formula & system & theory & remark & result \\
\hline
clean (0001) facet of Ru & reaction Ru(acac)3 → C15H20O6Ru* + H* (by C-H scission; Ru(acac)3 = tris(acetylacetonato)ruthenium), 1.57 nm² surface unit cell & r²SCAN+rVV10 & this method missed its lab check on barriers; crowded by its periodic images; the adsorbed molecule has a nearly broken bond & E$_{TS}$ − E$_{IS}$, with the adsorbed state as initial state (IS) 1.27 eV \\
bare W(110) & reaction WF6 → WF5* + F* at a full inhibitor layer of acetylacetone (enol) (bound by Hacac → C5H7O2* + ½ H2; 2.7 per nm²), less one molecule per cell,, 1.48 nm² cell & r²SCAN+rVV10 & an unconfirmed saddle & min of the two reacting W-F distances at the TS 2.10 Å; longer active W-F distance in the transition state 2.34 Å; d(W–W) of the reacting atoms at the TS 2.76 Å \\
amorphous HfO2 with 6.7 OH per nm² & reaction O-H* + HfCp(OMe)3 → O-Hf(OMe)3* + CpH (HfCp(OMe)3 = (cyclopentadienyl)trimethoxohafnium) at a full inhibitor layer of (dimethylamino)trimethylsilane (bound by SiMe3(NMe2) + H* → SiC3H9* + C2H7N; 2.5 per nm²), less one molecule per cell,, 1.19 nm² cell, gas at 10 Pa & transition-state theory on optB88-vdW//r²SCAN+rVV10 & not checked against measurements; one patch of a glass that a learned potential made; with estimated vibrations & log10 of the net rate per site in s⁻¹ at 150 °C, for this reaction in the absence of competing ones 1.9; log10 of the net rate per site in s⁻¹ at 250 °C, for this reaction in the absence of competing ones 0.4; log10 of the net rate per site in s⁻¹ at 350 °C, for this reaction in the absence of competing ones -0.8 \\
TiN (100), bare & reaction [CH3O]* + Mo(CO)6 → [CH3O]Mo(CO)5* + CO at a full inhibitor layer of trimethoxy(phenyl)silane (bound by SiPh(OMe)3 → SiC8H11O2* + CH3O*; 1.1 per nm²), 1.78 nm² surface unit cell & r²SCAN+rVV10 & an unconfirmed saddle & reacting Mo···O separation at the transition state 2.70 Å; reacting Mo···C separation at the transition state 2.99 Å \\
non-crystalline SiO$_2$ with 4.1 surface OH groups per square nanometer & tricarbonyl(trimethylenemethane)ruthenium adsorbed on a full inhibitor layer of (dimethylamino)dimethyl(3,3,3-trifluoropropyl)silane (bound by SiMe2(C2H4CF3)(NMe2) + H* → SiC5H10F3* + C2H7N; 2.1 per nm²), less one molecule per cell,, 1.45 nm² surface unit cell & r²SCAN+rVV10 & not checked against measurements; one patch of a glass that a learned potential made; the slab has a lower form & non-dissociative adsorption energy (negative if bound) -0.66 eV \\
bare amorphous Al2O3 & reaction Mo(PhEt)2 → Mo(PhEt)* + PhEt (Mo(PhEt)2 = bis(ethylbenzene)molybdenum), 1.11 nm² cell & HSE06-D3(BJ)//r²SCAN+rVV10 & r2SCAN+rVV10 missed its lab check on barriers; a lower path may exist; crowded by its periodic images; from a constrained structure, not a true saddle; includes a rearrangement of the surface; one patch of a glass that a learned potential made & E$_{TS}$ − E$_{IS}$, with the adsorbed state as initial state (IS) 1.23 eV \\
clean (111) facet of Cu & TiI4 adsorbed on a full inhibitor layer of butanethiol (bound by BuSH → C4H9S* + ½ H2; 6.1 per nm²), less one molecule per cell,, 1.48 nm² surface unit cell & transition-state theory on optB88-vdW//r²SCAN+rVV10 & not checked against measurements; with estimated vibrations & Arrhenius activation energy for molecular desorption (400 °C) 0.90 eV; log10 of the first-order rate constant for molecular desorption in s⁻¹ at 250 °C 8.6; log10 of the first-order rate constant for molecular desorption in s⁻¹ at 400 °C 10.6; log10 of the first-order rate constant for molecular desorption in s⁻¹ at 550 °C 11.8 \\